Calculated properties

Q: What does DFT-r2SCAN give for Sn2Hg2Ba (space group P4/nmm, #129)?
A: The cell volume per atom is 29.6 Å³ per atom.

Task: estimate the r²SCAN+U result for MnMgO3 (space group R3c, #161).
Answer: cell volume per atom 9.5 Å³ per atom

Task: estimate the r²SCAN+U result for NiF4 (space group Cmce, #64) (remark: the magnetic order is undecided).
Answer: maximum on-site magnetic moment 0.70 μ_B, magnetization 0.00 T, magnitude of the spin polarization at the Fermi level 0.0 % and energetic preference for ferromagnetism over the lowest-lying alternative ordering -1 meV per magnetic atom

Q: What does r²SCAN+rVV10 give for HfThTe5 (space group P21/m, #11)?
A: The D_calc is 7.35 g/cc and the energy of cohesion is 4.70 eV/atom.